At the r2SCAN on HSE06 geometries level, a nearest-neighbor V(Si)–Se(Si) pair in silicon (charge 0, spin 1, about C3v symmetry, nucleus: Si with 4 Si at 2.36 Å, 3.96 Å from the atom with the most spin, mean of 3 alike) (remark: the ground state is unsure) shows a net spin on the atom (in its Voronoi cell) of 0.025 electrons.